Relaxed structures from a DFT study of these cases:
- bis(tert-butylimido)bis(dimethylamido)molybdenum adsorbed on Si(100)-(2×1), with one H on each dimer atom
- the reaction Mo(NtBu)2(NMe2)2 → MoC12H30N4(H)* (in which the surface's Si-H bond parts, with what it took from the surface in brackets; Mo(NtBu)2(NMe2)2 = bis(tert-butylimido)bis(dimethylamido)molybdenum) on Si(100)-(2×1), with one H on each dimer atom
- the reaction Si-H* + Mo(NtBu)2(NMe2)2 → Si-Mo(NtBu)2(NMe2)* + HNMe2 (Mo(NtBu)2(NMe2)2 = bis(tert-butylimido)bis(dimethylamido)molybdenum) on Si(100)-(2×1), with one H on each dimer atom
- the reaction Si-H* + Mo(NtBu)2(NMe2)2 → Si-NMe2* + MoH(NtBu)2(NMe2) (Mo(NtBu)2(NMe2)2 = bis(tert-butylimido)bis(dimethylamido)molybdenum) on Si(100)-(2×1), with one H on each dimer atom
- the reaction Si-H* + Mo(NtBu)2(NMe2)2 → Si-(Mo(NtBu)2(NMe2)2·H)* (Mo(NtBu)2(NMe2)2 = bis(tert-butylimido)bis(dimethylamido)molybdenum) on Si(100)-(2×1), with one H on each dimer atom

They can include metastable forms and reference structures, such as a clean host or a free molecule. Learned potentials proposed many of the starting structures, and made any amorphous part.

A slab (C12H78MoN4Si112), relaxed in r2SCAN+rVV10 with the first 64 atoms held:
207
Lattice="15.3747 0 0 0 15.3747 0 0 0 32.5" pbc="T T F"
H 1.14 0 6.005
H 2.704 0 6.005
H 4.983 0 6.005
H 6.548 0 6.005
H 8.827 0 6.005
H 10.392 0 6.005
H 12.67 0 6.005
H 14.235 0 6.005
H 1.136 3.844 6
H 2.707 3.844 6
H 4.98 3.844 6
H 6.551 3.844 6
H 8.824 3.844 6
H 10.394 3.844 6
H 12.668 3.844 6
H 14.238 3.844 6
H 1.14 7.687 6.005
H 2.704 7.687 6.005
H 4.983 7.687 6.005
H 6.548 7.687 6.005
H 8.827 7.687 6.005
H 10.392 7.687 6.005
H 12.67 7.687 6.005
H 14.235 7.687 6.005
H 1.136 11.531 6
H 2.707 11.531 6
H 4.98 11.531 6
H 6.551 11.531 6
H 8.824 11.531 6
H 10.394 11.531 6
H 12.668 11.531 6
H 14.238 11.531 6
Si 0 0 6.928
Si 3.844 0 6.928
Si 7.687 0 6.928
Si 11.531 0 6.928
Si 0 3.844 6.928
Si 3.844 3.844 6.928
Si 7.687 3.844 6.928
Si 11.531 3.844 6.928
Si 0 7.687 6.928
Si 3.844 7.687 6.928
Si 7.687 7.687 6.928
Si 11.531 7.687 6.928
Si 0 11.531 6.928
Si 3.844 11.531 6.928
Si 7.687 11.531 6.928
Si 11.531 11.531 6.928
Si 0 1.922 8.287
Si 3.844 1.922 8.287
Si 7.687 1.922 8.287
Si 11.531 1.922 8.287
Si 0 5.766 8.287
Si 3.844 5.766 8.287
Si 7.687 5.766 8.287
Si 11.531 5.766 8.287
Si 0 9.609 8.287
Si 3.844 9.609 8.287
Si 7.687 9.609 8.287
Si 11.531 9.609 8.287
Si 0 13.453 8.287
Si 3.844 13.453 8.287
Si 7.687 13.453 8.287
Si 11.531 13.453 8.287
Si 5.764 1.944 9.645
Si 13.454 1.943 9.644
Si 1.922 1.95 9.643
Si 9.61 1.958 9.639
Si 1.924 5.736 9.641
Si 5.767 5.735 9.64
Si 9.608 5.737 9.642
Si 13.45 5.739 9.637
Si 5.763 9.65 9.649
Si 9.611 9.643 9.642
Si 1.923 13.418 9.648
Si 5.763 13.418 9.65
Si 9.609 13.417 9.64
Si 13.453 13.411 9.645
Si 1.921 9.651 9.651
Si 13.456 9.651 9.651
Si 9.609 0.001 10.904
Si 1.924 7.69 10.917
Si 5.77 7.689 10.913
Si 9.611 7.69 10.919
Si 13.454 7.691 10.915
Si 1.921 15.372 10.922
Si 5.748 15.367 10.933
Si 13.458 15.359 10.921
Si 1.926 3.845 11.073
Si 5.775 3.841 11.069
Si 9.605 3.848 11.077
Si 13.442 3.846 11.061
Si 1.916 11.537 11.107
Si 5.75 11.536 11.105
Si 9.615 11.529 11.085
Si 13.473 11.537 11.111
Si 7.69 0.002 12.218
Si 11.526 -0.001 12.222
Si 0.001 7.689 12.231
Si 3.85 7.686 12.228
Si 7.689 7.689 12.234
Si 11.534 7.692 12.234
Si 0.005 15.347 12.241
Si 3.824 15.362 12.264
Si 15.361 3.849 12.444
Si 3.86 3.838 12.462
Si 7.687 3.843 12.481
Si 11.526 3.851 12.47
Si 7.691 11.528 12.481
Si 11.537 11.536 12.492
Si 0.014 11.566 12.544
Si 3.826 11.553 12.526
Si 3.852 1.829 13.722
Si 7.685 1.81 13.715
Si 11.518 1.822 13.7
Si 15.354 1.824 13.659
Si 3.864 5.855 13.701
Si 7.691 5.873 13.723
Si 11.532 5.874 13.721
Si 15.365 5.856 13.701
Si 0.012 9.491 13.74
Si 3.844 9.492 13.732
Si 7.69 9.501 13.73
Si 11.538 9.502 13.732
Si 7.701 13.563 13.703
Si 11.535 13.572 13.727
Si 0.066 13.607 13.828
Si 3.789 13.582 13.805
Si 5.771 1.191 14.941
Si 9.607 1.209 14.935
Si 13.444 1.243 14.909
Si 1.893 1.309 14.905
Si 1.929 6.41 14.904
Si 5.769 6.478 14.941
Si 9.612 6.481 14.943
Si 13.457 6.472 14.939
Si 1.935 8.799 14.927
Si 5.767 8.887 14.948
Si 9.613 8.889 14.947
Si 13.46 8.88 14.95
Si 5.778 14.154 14.912
Si 9.61 14.177 14.939
Si 13.449 14.214 14.942
Si 1.954 14.298 15.208
H 1.146 11.596 15.521
H 1.761 2.113 16.151
H 5.797 1.722 16.336
H 9.611 1.75 16.328
H 13.431 1.816 16.288
H 1.93 5.881 16.303
H 5.767 5.942 16.336
H 9.612 5.944 16.337
H 13.461 5.93 16.332
H 5.765 9.416 16.346
H 9.611 9.42 16.343
H 13.454 9.405 16.35
H 5.835 13.575 16.283
H 9.601 13.644 16.335
H 1.966 9.215 16.355
H 3.524 11.706 16.378
H 13.391 13.727 16.355
C 0.765 11.765 16.532
H 15.204 12.322 16.47
N 2.001 13.904 16.901
H 0.549 10.787 16.965
H 3.326 2.063 17.118
H 0.24 1.091 17.361
C 3.116 11.762 17.392
C 1.778 12.505 17.396
H 4.501 3.996 17.56
H 3 10.741 17.764
H 5.303 15.078 17.858
N 3.299 1.666 18.05
H 3.837 12.286 18.021
H 2.001 4.011 18.118
H 14.363 0.191 18.224
Mo 2.511 15.276 18.312
C 15.212 0.876 18.354
H 5.605 2.995 18.514
C 4.694 3.594 18.559
H 5.723 13.576 18.698
H 14.834 1.824 18.761
C 1.198 12.522 18.814
H 0.226 13.015 18.824
C 5.291 14.578 18.825
C 3.512 2.745 19.032
C 2.25 3.615 19.105
N 0.858 0.288 19.207
H 4.861 4.438 19.232
H 1.072 11.495 19.166
N 3.939 14.52 19.357
H 1.407 3.021 19.461
H 1.855 13.032 19.52
H 5.946 15.143 19.504
H 2.394 4.459 19.786
H 4.717 1.564 20.397
C 3.811 2.173 20.415
C 0.368 0.013 20.534
H 14.906 14.675 20.513
H 4.3 12.949 20.715
C 3.931 13.984 20.699
H 2.985 1.552 20.77
H 0.003 0.932 21.014
H 3.954 2.986 21.129
H 2.927 13.994 21.118
H 1.157 14.971 21.158
H 4.583 14.577 21.357

A slab (C12H78MoN4Si112), relaxed in r2SCAN+rVV10 with the first 64 atoms held:
207
Lattice="15.3747 0 0 0 15.3747 0 0 0 32.5" pbc="T T F"
H 1.14 0 6.005
H 2.704 0 6.005
H 4.983 0 6.005
H 6.548 0 6.005
H 8.827 0 6.005
H 10.392 0 6.005
H 12.671 0 6.005
H 14.235 0 6.005
H 1.137 3.844 6
H 2.707 3.844 6
H 4.98 3.844 6
H 6.551 3.844 6
H 8.824 3.844 6
H 10.395 3.844 6
H 12.668 3.844 6
H 14.238 3.844 6
H 1.14 7.687 6.005
H 2.704 7.687 6.005
H 4.983 7.687 6.005
H 6.548 7.687 6.005
H 8.827 7.687 6.005
H 10.392 7.687 6.005
H 12.671 7.687 6.005
H 14.235 7.687 6.005
H 1.137 11.531 6
H 2.707 11.531 6
H 4.98 11.531 6
H 6.551 11.531 6
H 8.824 11.531 6
H 10.395 11.531 6
H 12.668 11.531 6
H 14.238 11.531 6
Si 0 0 6.928
Si 3.844 0 6.928
Si 7.687 0 6.928
Si 11.531 0 6.928
Si 0 3.844 6.928
Si 3.844 3.844 6.928
Si 7.687 3.844 6.928
Si 11.531 3.844 6.928
Si 0 7.687 6.928
Si 3.844 7.687 6.928
Si 7.687 7.687 6.928
Si 11.531 7.687 6.928
Si 0 11.531 6.928
Si 3.844 11.531 6.928
Si 7.687 11.531 6.928
Si 11.531 11.531 6.928
Si 0 1.922 8.287
Si 3.844 1.922 8.287
Si 7.687 1.922 8.287
Si 11.531 1.922 8.287
Si 0 5.766 8.287
Si 3.844 5.766 8.287
Si 7.687 5.766 8.287
Si 11.531 5.766 8.287
Si 0 9.609 8.287
Si 3.844 9.609 8.287
Si 7.687 9.609 8.287
Si 11.531 9.609 8.287
Si 0 13.453 8.287
Si 3.844 13.453 8.287
Si 7.687 13.453 8.287
Si 11.531 13.453 8.287
Si 1.922 1.955 9.645
Si 5.765 1.957 9.647
Si 9.609 1.955 9.644
Si 13.453 1.955 9.642
Si 1.922 5.732 9.644
Si 5.765 5.731 9.647
Si 9.609 5.733 9.644
Si 13.453 5.734 9.642
Si 1.923 9.642 9.644
Si 5.765 9.641 9.645
Si 9.608 9.643 9.644
Si 13.453 9.642 9.641
Si 1.923 13.42 9.644
Si 5.765 13.423 9.646
Si 9.608 13.42 9.644
Si 13.453 13.416 9.638
Si 1.925 0 10.919
Si 5.765 0.003 10.923
Si 9.606 0 10.919
Si 1.923 7.687 10.918
Si 5.765 7.686 10.921
Si 9.608 7.688 10.918
Si 13.453 7.689 10.914
Si 13.453 15.37 10.907
Si 1.924 3.844 11.087
Si 5.765 3.844 11.094
Si 9.607 3.844 11.086
Si 13.453 3.845 11.082
Si 1.924 11.532 11.086
Si 5.765 11.532 11.084
Si 9.607 11.532 11.086
Si 13.453 11.53 11.08
Si 3.844 0.005 12.242
Si 7.687 0.004 12.241
Si -0.001 7.689 12.23
Si 3.843 7.685 12.238
Si 7.689 7.686 12.237
Si 11.532 7.69 12.23
Si 11.534 15.369 12.223
Si 15.37 15.369 12.224
Si -0.001 3.845 12.483
Si 3.841 3.843 12.497
Si 7.69 3.843 12.496
Si 11.532 3.845 12.482
Si 3.847 11.533 12.488
Si 7.684 11.533 12.488
Si 11.533 11.53 12.481
Si 15.372 11.53 12.482
Si 3.84 1.814 13.745
Si 7.69 1.814 13.743
Si 11.537 1.808 13.709
Si 15.367 1.809 13.71
Si 3.84 5.875 13.738
Si 7.692 5.875 13.736
Si 11.533 5.877 13.722
Si 15.373 5.877 13.723
Si -0.002 9.502 13.724
Si 3.846 9.502 13.727
Si 7.686 9.502 13.726
Si 11.533 9.502 13.723
Si 3.847 13.563 13.732
Si 7.684 13.563 13.732
Si 11.534 13.559 13.72
Si 15.371 13.559 13.72
Si 1.902 1.192 14.936
Si 9.628 1.192 14.936
Si 13.451 1.203 14.938
Si 1.913 6.497 14.945
Si 5.767 6.481 14.95
Si 9.618 6.497 14.944
Si 13.453 6.485 14.944
Si 1.921 8.901 14.944
Si 5.766 8.892 14.949
Si 9.61 8.901 14.943
Si 13.453 8.893 14.945
Si 1.917 14.162 14.941
Si 9.614 14.163 14.94
Si 13.452 14.17 14.942
Si 5.766 1.214 14.968
Si 5.765 14.177 14.959
H 1.839 1.71 16.33
H 9.688 1.71 16.331
H 13.447 1.743 16.33
H 5.77 5.936 16.339
H 13.452 5.948 16.338
H 1.881 5.987 16.346
H 9.65 5.986 16.344
H 1.92 9.433 16.34
H 5.766 9.439 16.339
H 9.611 9.433 16.339
H 13.453 9.429 16.339
H 1.912 13.632 16.337
H 9.618 13.633 16.337
H 13.452 13.635 16.336
H 5.769 1.763 16.359
H 5.766 13.635 16.351
H 3.667 3.477 16.467
H 7.881 3.487 16.504
H 3.823 4.95 17.443
C 3.483 3.916 17.462
C 8.068 3.927 17.498
H 7.728 4.961 17.477
H 2.394 3.906 17.619
H 9.157 3.916 17.654
H 3.774 1.218 17.836
H 4.474 7.397 17.826
H 7.012 7.424 17.846
H 7.779 1.227 17.888
N 4.157 3.186 18.509
N 7.395 3.199 18.548
C 3.611 1.861 18.714
C 7.945 1.877 18.76
H 2.526 1.909 18.886
H 9.031 1.93 18.924
C 4.474 7.592 18.901
C 6.989 7.62 18.92
H 4.432 8.673 19.054
H 7.003 8.702 19.072
N 5.751 5.588 19.301
H 3.579 7.141 19.333
Mo 5.762 3.834 19.439
H 7.887 7.191 19.368
H 4.08 1.387 19.576
H 7.482 1.409 19.628
C 5.734 7.004 19.552
N 5.737 3.106 21.041
C 5.721 7.283 21.056
H 5.704 8.359 21.245
H 4.841 6.832 21.517
H 6.61 6.86 21.525
H 4.711 0.959 22.218
H 7.202 1.331 22.374
H 3.593 2.319 22.411
C 5.686 2.881 22.459
C 4.543 1.899 22.745
H 7.842 2.954 22.67
C 7.023 2.271 22.898
H 4.503 4.644 22.874
H 6.248 4.901 22.995
C 5.442 4.197 23.202
H 4.476 1.691 23.815
H 7.018 2.075 23.973
H 5.393 4.026 24.28

A slab (C12H78MoN4Si112), relaxed in r2SCAN+rVV10 with the first 64 atoms held:
207
Lattice="15.3747 0 0 0 15.3747 0 0 0 32.5" pbc="T T F"
H 1.14 0 6.006
H 2.704 0 6.006
H 4.983 0 6.006
H 6.548 0 6.006
H 8.827 0 6.006
H 10.392 0 6.006
H 12.67 0 6.006
H 14.235 0 6.006
H 1.136 3.844 6
H 2.707 3.844 6
H 4.98 3.844 6
H 6.551 3.844 6
H 8.824 3.844 6
H 10.394 3.844 6
H 12.668 3.844 6
H 14.238 3.844 6
H 1.14 7.687 6.006
H 2.704 7.687 6.006
H 4.983 7.687 6.006
H 6.548 7.687 6.006
H 8.827 7.687 6.006
H 10.392 7.687 6.006
H 12.67 7.687 6.006
H 14.235 7.687 6.006
H 1.136 11.531 6
H 2.707 11.531 6
H 4.98 11.531 6
H 6.551 11.531 6
H 8.824 11.531 6
H 10.394 11.531 6
H 12.668 11.531 6
H 14.238 11.531 6
Si 0 0 6.928
Si 3.844 0 6.928
Si 7.687 0 6.928
Si 11.531 0 6.928
Si 0 3.844 6.928
Si 3.844 3.844 6.928
Si 7.687 3.844 6.928
Si 11.531 3.844 6.928
Si 0 7.687 6.928
Si 3.844 7.687 6.928
Si 7.687 7.687 6.928
Si 11.531 7.687 6.928
Si 0 11.531 6.928
Si 3.844 11.531 6.928
Si 7.687 11.531 6.928
Si 11.531 11.531 6.928
Si 0 1.922 8.287
Si 3.844 1.922 8.287
Si 7.687 1.922 8.287
Si 11.531 1.922 8.287
Si 0 5.766 8.287
Si 3.844 5.766 8.287
Si 7.687 5.766 8.287
Si 11.531 5.766 8.287
Si 0 9.609 8.287
Si 3.844 9.609 8.287
Si 7.687 9.609 8.287
Si 11.531 9.609 8.287
Si 0 13.453 8.287
Si 3.844 13.453 8.287
Si 7.687 13.453 8.287
Si 11.531 13.453 8.287
Si 1.924 1.957 9.647
Si 5.765 1.956 9.648
Si 9.607 1.956 9.647
Si 13.453 1.957 9.64
Si 1.924 5.731 9.646
Si 5.765 5.729 9.649
Si 9.607 5.73 9.647
Si 13.453 5.735 9.641
Si 1.921 9.641 9.641
Si 5.766 9.642 9.645
Si 9.608 9.641 9.644
Si 13.453 9.639 9.642
Si 1.924 13.429 9.646
Si 5.765 13.424 9.646
Si 9.609 13.422 9.642
Si 13.452 13.414 9.637
Si 1.937 0.007 10.929
Si 5.763 0.003 10.926
Si 9.61 0 10.919
Si 1.921 7.687 10.917
Si 5.765 7.687 10.92
Si 9.607 7.686 10.919
Si 13.451 7.686 10.919
Si 13.453 15.37 10.899
Si 1.931 3.845 11.094
Si 5.763 3.841 11.098
Si 9.602 3.843 11.096
Si 13.452 3.848 11.079
Si 1.915 11.532 11.074
Si 5.765 11.533 11.084
Si 9.611 11.533 11.08
Si 13.452 11.526 11.079
Si -0.001 7.685 12.234
Si 3.842 7.69 12.235
Si 7.686 7.687 12.238
Si 11.529 7.686 12.236
Si 7.687 15.367 12.237
Si 11.54 15.373 12.219
Si 15.37 15.367 12.214
Si 3.856 0.015 12.264
Si -0.001 3.846 12.479
Si 3.849 3.834 12.513
Si 7.679 3.833 12.51
Si 11.534 3.843 12.482
Si 3.832 11.536 12.47
Si 7.692 11.541 12.481
Si 11.533 11.53 12.479
Si 15.371 11.528 12.48
Si 7.699 1.787 13.746
Si 11.541 1.81 13.709
Si 15.366 1.805 13.696
Si -0.001 5.873 13.729
Si 3.846 5.882 13.737
Si 7.679 5.88 13.743
Si 11.529 5.872 13.729
Si 3.832 9.515 13.712
Si 7.694 9.513 13.716
Si 11.53 9.502 13.725
Si 15.372 9.501 13.724
Si 3.837 13.55 13.724
Si 7.686 13.561 13.734
Si 11.531 13.56 13.71
Si 15.365 13.56 13.714
Si 3.884 1.814 13.791
Si 1.898 1.196 14.919
Si 9.639 1.194 14.95
Si 13.457 1.202 14.93
Si 1.92 6.489 14.949
Si 5.759 6.549 14.948
Si 13.451 6.484 14.947
Si 1.92 8.898 14.944
Si 5.761 8.944 14.926
Si 9.608 8.897 14.946
Si 13.451 8.892 14.945
Si 1.91 14.164 14.93
Si 9.62 14.168 14.937
Si 13.447 14.17 14.934
Si 5.823 1.143 15.039
Si 9.608 6.487 14.952
Si 5.752 14.115 14.968
H 6.114 3.873 15.716
H 1.789 1.711 16.315
H 13.462 1.741 16.324
H 9.699 1.76 16.329
H 7.611 3.105 16.319
H 1.92 5.957 16.345
H 9.61 5.954 16.349
H 13.452 5.951 16.342
H 1.923 9.437 16.338
H 9.606 9.437 16.34
H 13.451 9.428 16.339
H 5.761 9.478 16.322
H 5.753 13.481 16.313
H 1.892 13.64 16.33
H 9.658 13.594 16.309
H 13.45 13.634 16.329
H 7.56 0.292 16.404
H 5.748 6.092 16.37
C 6.553 3.27 16.521
H 3.974 3.019 16.585
N 5.837 1.986 16.653
H 3.91 1.355 17.217
C 4.497 2.269 17.192
H 6.469 3.825 17.456
H 8.771 12.601 18.026
H 3.684 13.362 18.029
Mo 7.045 0.535 18.123
H 4.595 2.644 18.212
H 10.447 14.404 18.272
H 7.103 12.923 18.524
C 8.143 13.15 18.741
N 8.38 14.577 18.667
N 5.566 15.12 18.672
H 2.85 0.255 18.754
H 8.277 4.561 18.817
H 9.926 0.593 18.924
N 7.637 1.946 19.002
H 4.913 12.524 18.986
C 4.092 13.24 19.034
C 9.76 14.894 18.976
H 9.679 3.619 19.336
C 4.577 14.591 19.578
C 3.381 0.167 19.703
H 5.969 3.988 19.697
C 8.713 4.014 19.655
H 3.312 12.827 19.678
H 8.393 12.775 19.745
H 3.708 1.159 20.016
H 10.016 14.537 19.984
C 7.791 2.869 20.095
H 2.68 15.157 20.447
C 6.424 3.424 20.513
H 8.876 4.714 20.477
H 5.755 2.605 20.784
H 6.104 13.763 20.878
H 9.404 1.737 21.01
C 5.223 14.402 20.957
C 8.421 2.123 21.281
H 6.528 4.091 21.371
H 5.536 15.367 21.359
H 7.79 1.282 21.573
H 4.516 13.943 21.652
H 8.535 2.794 22.135

A slab (C12H78MoN4Si112), relaxed in r2SCAN+rVV10 with the first 64 atoms held:
207
Lattice="15.3747 0 0 0 15.3747 0 0 0 32.5" pbc="T T F"
H 1.14 0 6.006
H 2.704 0 6.006
H 4.983 0 6.006
H 6.548 0 6.006
H 8.827 0 6.006
H 10.392 0 6.006
H 12.67 0 6.006
H 14.235 0 6.006
H 1.136 3.844 6
H 2.707 3.844 6
H 4.98 3.844 6
H 6.551 3.844 6
H 8.824 3.844 6
H 10.394 3.844 6
H 12.668 3.844 6
H 14.238 3.844 6
H 1.14 7.687 6.006
H 2.704 7.687 6.006
H 4.983 7.687 6.006
H 6.548 7.687 6.006
H 8.827 7.687 6.006
H 10.392 7.687 6.006
H 12.67 7.687 6.006
H 14.235 7.687 6.006
H 1.136 11.531 6
H 2.707 11.531 6
H 4.98 11.531 6
H 6.551 11.531 6
H 8.824 11.531 6
H 10.394 11.531 6
H 12.668 11.531 6
H 14.238 11.531 6
Si 0 0 6.928
Si 3.844 0 6.928
Si 7.687 0 6.928
Si 11.531 0 6.928
Si 0 3.844 6.928
Si 3.844 3.844 6.928
Si 7.687 3.844 6.928
Si 11.531 3.844 6.928
Si 0 7.687 6.928
Si 3.844 7.687 6.928
Si 7.687 7.687 6.928
Si 11.531 7.687 6.928
Si 0 11.531 6.928
Si 3.844 11.531 6.928
Si 7.687 11.531 6.928
Si 11.531 11.531 6.928
Si 0 1.922 8.287
Si 3.844 1.922 8.287
Si 7.687 1.922 8.287
Si 11.531 1.922 8.287
Si 0 5.766 8.287
Si 3.844 5.766 8.287
Si 7.687 5.766 8.287
Si 11.531 5.766 8.287
Si 0 9.609 8.287
Si 3.844 9.609 8.287
Si 7.687 9.609 8.287
Si 11.531 9.609 8.287
Si 0 13.453 8.287
Si 3.844 13.453 8.287
Si 7.687 13.453 8.287
Si 11.531 13.453 8.287
Si 1.924 1.957 9.649
Si 5.765 1.956 9.648
Si 9.607 1.956 9.647
Si 13.453 1.958 9.639
Si 1.924 5.73 9.647
Si 5.765 5.729 9.649
Si 9.607 5.73 9.647
Si 13.453 5.734 9.641
Si 1.921 9.641 9.641
Si 5.766 9.642 9.645
Si 9.608 9.641 9.644
Si 13.453 9.638 9.641
Si 1.924 13.43 9.646
Si 5.764 13.423 9.645
Si 9.61 13.422 9.641
Si 13.453 13.415 9.637
Si 1.938 0.008 10.932
Si 5.763 0.002 10.925
Si 9.61 -0.001 10.918
Si 1.921 7.686 10.917
Si 5.765 7.686 10.92
Si 9.607 7.685 10.919
Si 13.451 7.686 10.919
Si 13.455 15.372 10.897
Si 1.932 3.844 11.097
Si 5.762 3.841 11.099
Si 9.602 3.843 11.095
Si 13.454 3.848 11.08
Si 1.916 11.533 11.074
Si 5.766 11.532 11.083
Si 9.61 11.533 11.079
Si 13.451 11.526 11.077
Si 11.542 -0.001 12.216
Si -0.001 7.685 12.234
Si 3.842 7.688 12.235
Si 7.686 7.686 12.238
Si 11.529 7.686 12.235
Si 7.687 15.363 12.235
Si 15.37 15.37 12.215
Si 3.858 0.015 12.267
Si 0 3.844 12.483
Si 3.849 3.832 12.517
Si 7.679 3.832 12.509
Si 11.535 3.844 12.481
Si 3.833 11.536 12.468
Si 7.692 11.541 12.481
Si 11.533 11.529 12.477
Si 15.37 11.528 12.477
Si 7.699 1.783 13.74
Si 11.543 1.81 13.705
Si 15.37 1.805 13.705
Si -0.001 5.873 13.729
Si 3.846 5.882 13.739
Si 7.679 5.88 13.744
Si 11.529 5.872 13.728
Si 3.832 9.515 13.711
Si 7.693 9.513 13.715
Si 11.53 9.502 13.725
Si 15.371 9.502 13.723
Si 3.839 13.548 13.725
Si 7.684 13.56 13.736
Si 11.532 13.561 13.705
Si 15.363 13.559 13.709
Si 3.888 1.811 13.798
Si 1.904 1.187 14.927
Si 9.641 1.194 14.943
Si 13.456 1.201 14.931
Si 1.918 6.492 14.949
Si 13.451 6.484 14.947
Si 1.92 8.9 14.943
Si 5.761 8.947 14.927
Si 9.607 8.898 14.946
Si 13.451 8.893 14.944
Si 1.907 14.153 14.927
Si 9.622 14.169 14.932
Si 13.446 14.169 14.933
Si 5.83 1.141 15.045
Si 9.609 6.488 14.95
Si 5.76 6.551 14.95
Si 5.751 14.114 14.975
H 6.095 3.868 15.658
H 7.616 3.134 16.244
H 1.805 1.697 16.327
H 13.454 1.738 16.326
H 9.702 1.766 16.32
H 1.914 5.964 16.347
H 9.612 5.955 16.348
H 13.451 5.952 16.342
H 1.923 9.439 16.336
H 9.605 9.436 16.34
H 13.452 9.429 16.339
H 5.759 9.486 16.322
H 5.75 13.486 16.324
H 1.879 13.609 16.316
H 9.665 13.593 16.301
H 13.444 13.633 16.329
H 7.58 0.306 16.377
H 5.749 6.094 16.371
C 6.561 3.292 16.468
N 5.865 2.002 16.649
H 3.983 3.005 16.611
C 4.54 2.287 17.226
H 3.966 1.367 17.311
H 6.492 3.87 17.388
Mo 7.146 0.594 18.112
H 9.021 12.688 18.126
H 3.793 13.417 18.145
H 4.677 2.708 18.224
H 10.589 14.568 18.168
H 3.023 15.007 18.205
H 8.641 4.516 18.5
H 7.311 12.982 18.48
N 8.533 14.679 18.631
N 5.696 15.165 18.713
H 10.047 0.738 18.846
C 8.325 13.251 18.762
C 3.469 14.217 18.812
N 7.719 2.039 18.942
C 9.911 15.034 18.896
H 9.935 3.502 19.15
C 9.012 4.026 19.403
H 6.291 4.333 19.44
H 2.697 13.825 19.478
C 4.659 14.747 19.621
H 8.504 12.935 19.8
H 3.83 1.359 19.915
C 7.97 3.039 19.946
H 5.478 12.751 19.894
H 10.211 14.678 19.893
H 9.239 4.794 20.145
C 6.678 3.785 20.301
C 4.22 0.536 20.514
C 5.219 13.619 20.501
H 5.915 3.081 20.635
H 9.437 1.813 20.977
H 6.115 13.958 21.023
H 5.069 0.901 21.094
H 6.865 4.505 21.101
H 3.437 0.213 21.205
C 8.512 2.343 21.203
H 4.473 13.315 21.238
H 7.784 1.62 21.574
H 8.713 3.077 21.987
